First-principles data

| Formula | Symmetry | System | Method | Remark | Result |
|---|---|---|---|---|---|
| Ag₂CuSn | Pm, No. 6 | +1.2% [010] uniaxial strain | DFT-PBE | - | maximum distance from Ag to its first-shell neighbors 3.148 Å; average transverse strain -0.496 % |
| PdAg₂ | Immm, No. 71 | under an applied pressure of 9 GPa | DFT-PBE | - | maximum distance from Ag to its first-shell neighbors 2.837 Å; relative volume change -6.397 % |
| MoAg | Cmmm, No. 65 | biaxially strained by -1.2% in the (010) plane | DFT-PBEsol | - | maximum distance from Ag to its first-shell neighbors 2.938 Å; strain along the (010) plane normal 1.786 % |
| Pt₅AgCu₃Al₃ | P2/m, No. 10 | biaxially strained by -1% in the (100) plane | DFT-PBEsol | - | maximum distance from Ag to its first-shell neighbors 2.806 Å; strain along the (100) plane normal 0.949 % |
| Ag₇CuNi₄Sn₄ | Pm, No. 6 | biaxially strained by -1% in the (010) plane | DFT-PBE | - | maximum distance from Ag to its first-shell neighbors 3.131 Å; strain along the (010) plane normal 1.029 % |
| silver copper sulfide | Cmcm, No. 63 | biaxially strained by -1.2% in the (010) plane | DFT-PBE | - | maximum distance from Ag to its first-shell neighbors 2.440 Å; strain along the (010) plane normal 0.995 % |
| W₄Mo₂Ir₃Ag₃ | Pm, No. 6 | biaxially strained by -3% in the (001) plane | DFT-r2SCAN | - | maximum distance from Ag to its first-shell neighbors 2.938 Å; strain along the (001) plane normal 3.296 % |
| AgCuHgI₄ | P222, No. 16 | biaxially strained by -1% in the (001) plane | DFT-PBE | - | maximum distance from Ag to its first-shell neighbors 2.858 Å; strain along the (001) plane normal 1.197 % |
| Mn3Ni2AgP3 | Amm2 | +0.8% biaxial strain in the (001) plane | DFT-PBEsol | - | maximum distance from Ag to its first-shell neighbors 2.801 Å; strain along the (001) plane normal -0.918 % |
| Co₃Ag | Pmmm, No. 47 | biaxially strained by +3% in the (001) plane | DFT-PBEsol | - | maximum distance from Ag to its first-shell neighbors 2.676 Å; strain along the (001) plane normal -2.795 % |
| Ag₅CuSn₂ | Pm, No. 6 | biaxially strained by +2% in the (001) plane | DFT-PBE | - | maximum distance from Ag to its first-shell neighbors 3.130 Å |
| Ag2AuSn | P3m1 | +1.5% biaxial strain in the (0001) plane | DFT-PBEsol | doubtful | maximum distance from Ag to its first-shell neighbors 3.075 Å |
| LiAgGeO₃ | Pmm2, No. 25 | - | DFT-PBE | - | maximum distance from Ag to its first-shell neighbors 2.508 Å |
| Ag₃Cu₃Sn₂ | Amm2, No. 38 | biaxially strained by +0.8% in the (001) plane | DFT-PBEsol | - | maximum distance from Ag to its first-shell neighbors 3.032 Å; strain along the (001) plane normal -1.097 % |
| Pd₂HgAg | C2/m, No. 12 | biaxially strained by +1% in the (010) plane | DFT-PBE | - | maximum distance from Ag to its first-shell neighbors 2.953 Å; strain along the (010) plane normal -1.095 % |
| YAgSTe | Pmm2, No. 25 | biaxially strained by +2% in the (001) plane | DFT-r2SCAN | - | maximum distance from Ag to its first-shell neighbors 2.935 Å; strain along the (001) plane normal -1.846 % |